{"compound": "ordered GeBiIn0.5Ga0.5Se4", "system": "two-dimensional crystal", "method": "HSE", "remark": "doubtful", "CBM depth below vacuum [eV]": 4.84}
{"compound": "In2Al3As5", "space_group": "Imm2", "method": "GGA-PBE", "calculated maximum gap around the Fermi energy [eV]": 0.920, "calculated electronic gap between occupied and empty levels [eV]": 0.920}
{"compound": "trigonal MgZn2O3", "space_group": "P3m1", "system": "(11-20) slab, 8.0 Å slab", "method": "LDA", "average nearest-neighbour interatomic distance [Å]": 1.897, "geometric slab thickness excluding atomic radii [Å]": 6.406, "shortest interatomic distance d_min [Å]": 1.830}
{"compound": "orthorhombic ordered Sn0.25Si0.75", "space_group": "Cmcm", "system": "neutral Si antisite on the Sn site, supercell of 32 atoms, under silicon-rich conditions", "method": "PET-MAD-S 1.6 (machine-learned potential)", "defect formation energy [eV]": 0.29}
{"compound": "BiSbTe3", "space_group": "R3m", "system": "sheet, 3 layers", "method": "PBE+D3(BJ)", "energy of cleavage [J/m²]": 0.47}
{"compound": "rhombohedral Lu4IrCuZn2", "space_group": "R-3m", "method": "SevenNet-l3i5 (machine-learned potential)", "formation enthalpy [eV atom⁻¹]": -0.52}
{"compound": "hexagonal LiC6", "space_group": "P6/mmm", "system": "(10-10) slab, 3.7 Å slab", "method": "r²SCAN", "γ_surf [J/m²]": 3.78}
{"compound": "orthorhombic ordered Hg0.5Zn0.5F2", "space_group": "Cmmm", "system": "(100) slab, 10.5 Å slab", "method": "LDA", "calculated minimum direct band gap [eV]": 1.563}